DFT results

r²SCAN + T-matrix and Boltzmann transport run on 4H-carborundum, Cd substituting for C, 4H polytype, 1×10²⁰ cm⁻³ neutral defects on hexagonal C sites, 2 unpaired electrons each, orientational average (remark: this method missed its lab check; leaves out scattering by the defect's spin or reorientation) finished: κ_L (300 K, boundary MFP 20 nm) = 22.3 W m⁻¹ K⁻¹, κ_L (300 K, boundary MFP 100 nm) = 42.7 W m⁻¹ K⁻¹, κ_L (300 K, boundary MFP 1000 nm) = 64.4 W m⁻¹ K⁻¹
r²SCAN + T-matrix and Boltzmann transport run on indium(III) phosphide, N interstitial, 1 × 10²⁰ cm⁻³ neutral defects, each with 1 unpaired spin (remark: this method missed its lab check; leaves out scattering by the defect's spin or reorientation; rough, as an atom is too loosely held to be harmonic) finished: κ_lat at 300 K with defect-induced IFC changes alone (defect mass set to zero) = 24.7 W m⁻¹ K⁻¹
PBEsol (partly with r²SCAN force constants) + T-matrix and Boltzmann transport run on IGZO [R3m, No. 160], Mn substituting for Zn, modeled as ordered, 1 x 10^20 defects per cm^3 of charge +3 and 2 unpaired spins, ignoring phonon scattering by free carriers, mean over all directions (remark: the same calculation in r2SCAN missed its lab check on dopants that give free carriers; the defect's scattering is probably a little low; leaves out scattering by the defect's spin or reorientation; the real, disordered material conducts heat much less well) finished: κ_L (300 K, boundary MFP 20 nm) = 4.14 W m⁻¹ K⁻¹, κ_L (300 K, boundary MFP 100 nm) = 6.48 W m⁻¹ K⁻¹, κ_L (300 K, boundary MFP 1000 nm) = 10.6 W m⁻¹ K⁻¹
PBEsol (partly with r²SCAN force constants) + T-matrix and Boltzmann transport run on zinc(II) oxide, Cr substituting for Zn, charge state +2, 2 unpaired electrons, free-carrier scattering neglected, defect concentration 1 × 10²⁰ cm⁻³ (remark: the same calculation in r2SCAN missed its lab check on dopants that give free carriers; the defect's scattering is probably a little low; leaves out scattering by the defect's spin or reorientation) finished: κ_L (⊥ c, 300 K) = 34.8 W m⁻¹ K⁻¹, lattice contribution to the thermal conductivity in the c direction at 300 K = 37.0 W m⁻¹ K⁻¹
PBEsol (partly with r²SCAN force constants) + T-matrix and Boltzmann transport run on diamond (carbon), substitutional La, 1 × 10²⁰ cm⁻³ neutral defects, each with 1 unpaired spin (remark: the same calculation in r2SCAN missed its lab check; leaves out scattering by the defect's spin or reorientation; rough, as its electronic state depends on the k-points; the force constants are rough; sensitive to a small gap between the defect's levels) finished: κ_lat at 300 K with the defects modeled as pure mass disorder = 513 W m⁻¹ K⁻¹, κ_L (300 K, defect IFC perturbation only) = 579 W m⁻¹ K⁻¹
HSE06 (partly with r²SCAN force constants) + T-matrix and Boltzmann transport run on beta-trisilicon tetranitride [P63/m, No. 176], Zn interstitial, direction-averaged, at a neutral defect density of 1e20 cm^-3 (remark: the same calculation in r2SCAN missed its lab check; this method makes the pure crystal's conductivity far too high; rough, as an atom is too loosely held to be harmonic) finished: κ_L (300 K, boundary MFP 20 nm) = 20.3 W m⁻¹ K⁻¹, κ_L (300 K, boundary MFP 100 nm) = 43.8 W m⁻¹ K⁻¹, κ_L (300 K, boundary MFP 1000 nm) = 79.4 W m⁻¹ K⁻¹
r²SCAN + T-matrix and Boltzmann transport run on zinc blende aluminium phosphide [F-43m, No. 216], B interstitial, defects of charge +1 at 1 × 10²⁰ cm⁻³, no scattering by free electrons or holes (remark: this method missed its lab check on dopants that give free carriers; the defect's scattering is probably a little low) finished: κ_lat at 300 K with defect-induced IFC changes alone (defect mass set to zero) = 48.7 W m⁻¹ K⁻¹
r²SCAN + T-matrix and Boltzmann transport run on alpha-beryllia, C substituting for Be, q = -2, C relaxed into a vacancy–C_i-like complex, phonon–electron scattering omitted, n_def = 1 × 10^20 cm^-3, directional avg. (remark: this method missed its lab check on dopants that give free carriers) finished: κ_lat at 300 K with the defects modeled as pure mass disorder = 343 W m⁻¹ K⁻¹
r²SCAN + T-matrix and Boltzmann transport run on wurtzite AlN [P63mc], interstitial As, neutral, 1 unpaired electron, averaged over directions (remark: this method missed its lab check; leaves out scattering by the defect's spin or reorientation) finished: phonon thermal conductivity at 300 K and a defect density of 1 × 10¹⁷ cm⁻³ = 342 W m⁻¹ K⁻¹, k_L (300 K, defect conc. 1e18 cm⁻³) = 321 W m⁻¹ K⁻¹, phononic thermal conductivity at 300 K with 1 × 10¹⁹ defects per cubic centimetre = 238 W m⁻¹ K⁻¹, 300 K lattice thermal conductivity at a defect density of 1E20 cm-3 = 101 W m⁻¹ K⁻¹
PBEsol (partly with r²SCAN force constants) + T-matrix and Boltzmann transport run on zinc blende Ge0.5Si0.5, O substituting for Ge, ordered model, defect charge -1, 1 unpaired electron, O moved off site as if an interstitial adjacent to a vacancy, carriers not scattering phonons, 1·10²⁰ defects/cm³ (remark: the same calculation in r2SCAN missed its lab check on dopants that give free carriers; leaves out scattering by the defect's spin or reorientation; from a small supercell, whose images affect the defect strongly; the real, disordered material conducts heat much less well; rough, as an atom is too loosely held to be harmonic; the force constants are rough) finished: κ_lat at 300 K with the defects modeled as pure mass disorder = 76.5 W m⁻¹ K⁻¹, κ_L (300 K, defect IFC perturbation only) = 26.0 W m⁻¹ K⁻¹
PBEsol (partly with r²SCAN force constants) + T-matrix and Boltzmann transport run on c-boron nitride, Mg interstitial, uncharged (remark: the same calculation in r2SCAN missed its lab check; from a small supercell, whose images affect the defect strongly) finished: phonon thermal conductivity at 300 K and a defect density of 1 × 10¹⁷ cm⁻³ = 864 W m⁻¹ K⁻¹, k_L (300 K, defect conc. 1e18 cm⁻³) = 825 W m⁻¹ K⁻¹, phononic thermal conductivity at 300 K with 1 × 10¹⁹ defects per cubic centimetre = 612 W m⁻¹ K⁻¹, 300 K lattice thermal conductivity at a defect density of 1E20 cm-3 = 263 W m⁻¹ K⁻¹
r²SCAN + T-matrix and Boltzmann transport run on magnesia, Pb substituting for Mg, defect charge +2, carrier-phonon scattering not included (remark: this method missed its lab check on dopants that give free carriers; the defect's scattering is probably a little low) finished: phonon thermal conductivity at 300 K and a defect density of 1 × 10¹⁷ cm⁻³ = 53.7 W m⁻¹ K⁻¹, k_L (300 K, defect conc. 1e18 cm⁻³) = 53.2 W m⁻¹ K⁻¹, phononic thermal conductivity at 300 K with 1 × 10¹⁹ defects per cubic centimetre = 49.6 W m⁻¹ K⁻¹, 300 K lattice thermal conductivity at a defect density of 1E20 cm-3 = 34.2 W m⁻¹ K⁻¹, κ_ph (T = 300 K, n_def = 1 × 10²¹ cm⁻³) = 12.2 W m⁻¹ K⁻¹
HSE06 (partly with r²SCAN force constants) + T-matrix and Boltzmann transport run on m-hafnium dioxide, Se substituting for O, CN = 3 O site, neutral, Se relaxed off the site, 1e20 defects per cm³, setting with a < b < c (remark: the same calculation in r2SCAN missed its lab check; the host's anharmonic force constants fit less well than usual) finished: κ_ph (∥ a, 300 K) = 10.6 W m⁻¹ K⁻¹, lattice thermal conductivity along the b axis at 300 K = 11.2 W m⁻¹ K⁻¹, κ_lat normal to the ab plane at 300 K = 9.19 W m⁻¹ K⁻¹
r²SCAN + T-matrix and Boltzmann transport run on zinc-blende GaSb [F-43m], Na on Ga's site, charge -2, Na relaxed off the site, like an interstitial beside a vacancy, no free-carrier scattering (remark: this method missed its lab check on dopants that give free carriers; the defect's scattering is probably a little low) finished: phonon thermal conductivity at 300 K and a defect density of 1 × 10¹⁷ cm⁻³ = 36.0 W m⁻¹ K⁻¹, k_L (300 K, defect conc. 1e18 cm⁻³) = 34.4 W m⁻¹ K⁻¹, phononic thermal conductivity at 300 K with 1 × 10¹⁹ defects per cubic centimetre = 25.5 W m⁻¹ K⁻¹, 300 K lattice thermal conductivity at a defect density of 1E20 cm-3 = 11.6 W m⁻¹ K⁻¹, κ_ph (T = 300 K, n_def = 1 × 10²¹ cm⁻³) = 4.06 W m⁻¹ K⁻¹
PBEsol (partly with r²SCAN force constants) + T-matrix and Boltzmann transport run on elemental silicon, substitutional Te, uncharged (remark: the same calculation in r2SCAN missed its lab check; rough, as its electronic state depends on the k-points; sensitive to a small gap between the defect's levels) finished: phonon thermal conductivity at 300 K and a defect density of 1 × 10¹⁷ cm⁻³ = 130 W m⁻¹ K⁻¹, k_L (300 K, defect conc. 1e18 cm⁻³) = 123 W m⁻¹ K⁻¹, phononic thermal conductivity at 300 K with 1 × 10¹⁹ defects per cubic centimetre = 96.5 W m⁻¹ K⁻¹, 300 K lattice thermal conductivity at a defect density of 1E20 cm-3 = 48.8 W m⁻¹ K⁻¹
HSE06 (partly with r²SCAN force constants) + T-matrix and Boltzmann transport run on gallium(III) nitride, Al interstitial, defects of charge +1 at 1 × 10²⁰ cm⁻³, no scattering by free electrons or holes (remark: the same calculation in r2SCAN missed its lab check on dopants that give free carriers; the defect's scattering is probably a little low; rough, as an atom is too loosely held to be harmonic) finished: κ_L (⊥ c, 300 K) = 87.6 W m⁻¹ K⁻¹, lattice contribution to the thermal conductivity in the c direction at 300 K = 84.7 W m⁻¹ K⁻¹